Compound & Case & Method & Remark & Result \\
\hline
polar orthorhombic (Pca21) Hf0.5Zr0.5O2 with Se on 6.25% of the anion sites & stress-free, one quasi-random Hf16Zr16O60Se4 cell, single domain, axis 1 the long one and 3 along the polarization as counted from fluorite & LDA & not checked against measurements & elastic stiffness coefficient c11 (Voigt notation) 336 GPa; elastic stiffness coefficient c22 (Voigt notation) 309 GPa; elastic stiffness coefficient c33 (Voigt notation) 316 GPa; elastic stiffness coefficient c23 (Voigt notation) 136 GPa; elastic stiffness coefficient c13 (Voigt notation) 121 GPa; elastic stiffness coefficient c12 (Voigt notation) 186 GPa \\
amorphous 1:2:1 indium-gallium-zinc oxide & Ga atom (bonded to 5 O at 1.87 to 2.08 Å), no defects, quench #7 & LAK on r2SCAN geometries & such values missed their lab check; a learned potential made the glass & C_Q(⁷¹Ga) -19.7 MHz \\
CH2C(CH2)NCHC on Si-precovered (15.6 nm⁻²), Si-terminated NiSi2(111) & surface cell area 1.15 nm² & RPBE//rev-vdW-DF2 & the same calculation in rev-vdW-DF2 missed its lab check on clean surfaces; the surface itself rearranges & formation energy relative to CH4(g), NH3(g) and H2(g) 8.59 eV; change in adsorption energy relative to the clean surface (positive = weaker binding) 0.62 eV \\
single Mg adatom at a close-packed step on the Ni(100) surface & - & r2SCAN+rVV10 & this method missed its lab check on metal adatoms & adsorption energy of the adatom attached to the step from the lower terrace, free-atom reference (negative = bound) -3.066 eV \\